[SCAN] tetragonal HfGeZrTiO8 (I-4): cell volume per atom = 10 Å³/atom
[PBE+D3(BJ)] monoclinic ordered BiSbSe0.5Te2.5 (P2/m): cell volume per atom = 32 Å³/atom
[DFT (PBEsol)] orthorhombic Fe2Co3PdNi2 (Pmmm): cell volume per atom = 11 Å³/atom
[DFT (LDA)] monoclinic Zr2Si2SO7 (Cm): cell volume per atom = 12 Å³/atom